First-principles data

LAK on r2SCAN geometries gives an O atom (bonded to 2 In, 1 Ga and 1 Zn at 1.86 to 2.26 Å) in a-In–Ga–Zn–O with cation ratio In:Ga:Zn = 1:2:1 (pristine, quenched model 1) (remark: such values missed their lab check; a learned potential made the glass) a quadrupole coupling C_Q of ¹⁷O of -1.64 MHz.
transition-state theory on r2SCAN+rVV10 predicts that H2 adsorbed on AlN(0001), with NH2 on three in four of the top Al atoms and NH3 on the rest, carrying the product of Ru(tmm)(CO)3 → Ru(tmm)(CO)2* + CO (1.00 nm² cell) (remark: not checked against measurements; the polar slab has an unscreened field; the precursor's own reaction is doubtful) has a log10 of the prefactor of molecular desorption in s⁻¹ (250 °C) of 12.2, a log10 of the rate constant of molecular desorption in s⁻¹ (150 °C) of 12.4, a log10 of the rate constant of molecular desorption in s⁻¹ (250 °C) of 12.4, a log10 of the rate constant of molecular desorption in s⁻¹ (350 °C) of 12.3 and a log10 of the rate constant of molecular desorption in s⁻¹ (450 °C) of 12.3.
PBEsol gives interstitial Co in CoSi in P213 (remark: the same calculation in r2SCAN missed its lab check on diffusion in compounds) a migration barrier of 1.29 eV and an activation energy of diffusion, formation plus migration (stoichiometric crystal at 300 °C) of 5.82 eV.
TASK on r2SCAN geometries gives heavily doped InGaZnO4 (R3m) in which 3.1×10²¹ strontium atoms per cm³ replace 25% of the zinc atoms (crystal with separate Ga and Zn layers, neutral dopants in a periodic supercell, undoped r2SCAN lattice parameters, without SOC) (remark: not checked against measurements) a dopant scattering potential for electrons (rms matrix element times cell volume, between states 1.12 Å⁻¹ apart and 2.69 eV from the band edge) of 44 eV Å³.
LAK on r2SCAN geometries gives an In atom (bonded to 7 O; to 6 O without the defect; 3.18 Å from the defect) at interstitial H (charge +1; as a hydroxyl; nearest metals In at 2.7 Å, In at 2.7 Å, In at 2.9 Å, Ga at 2.9 Å and In at 3.0 Å) in amorphous oxide of In and Ga in the atomic ratio 1:1 (remark: such values missed their lab check, which had only other elements; a learned potential made the glass) a quadrupole coupling C_Q of ¹¹⁵In of -186 MHz.
scalar-relativistic LDA predicts that an isolated system of one neutral helium atom and one neutral gallium atom (lowest electronic state found, relative to the separated-atom limit) (remark: not checked against measurements) has an interaction energy (0.7 Å apart) of 51.24 eV, an interaction energy (0.8 Å apart) of 31.43 eV, an interaction energy (0.9 Å apart) of 19.52 eV, an interaction energy (1 Å apart) of 12.33 eV, an interaction energy (1.1 Å apart) of 7.943 eV and an interaction energy (1.2 Å apart) of 5.220 eV.
r2SCAN with semicore states predicts that a Ga atom (bonded to 4 O at 1.83 to 1.86 Å) in low-density a-InGaZnO4 model with ρ = 5.24 g·cm⁻³ (pristine, quenched model 3) (remark: such values missed their lab check; a learned potential made the glass) has a quadrupole coupling C_Q of ⁷¹Ga of 10.9 MHz.
a collision-limit estimate on ωB97M(2)//PBE0-D3(BJ) with Lindemann falloff gives the gas-phase reaction SiCl3OH → SiCl2OH + Cl (remark: not checked against measurements) a log10 of an upper bound on the rate constant in s⁻¹ (300 °C, in 100 Pa of N2) of -25.3.